Calculated properties

PET-OMat-S (machine-learned potential) gives substitutional Si on the In site (site 4 of 5) in trigonal In₅GaTe₄Se₂ (P3m1, trigonal) (1 in 15) a substitution energy of 1.17 eV.

DFT-r2SCAN gives substitutional Ga on the In site (site 1 of 3) in tetragonal CoIn₆ (P4/mmm, tetragonal) (1 in 24) a substitution energy of 0.15 eV.

DFT-r2SCAN gives Ga substituting for Al in Sc2Al (P63/mmc) (1 in 12) a substitution energy of -0.48 eV.

DFT-PBEsol predicts that substitutional Ba on the Rb site in tetragonal ordered Cs₀.₇₅Rb₀.₂₅Br (I4/mmm, tetragonal) (1 in 5) (remark: doubtful) has a substitution energy of 0.63 eV.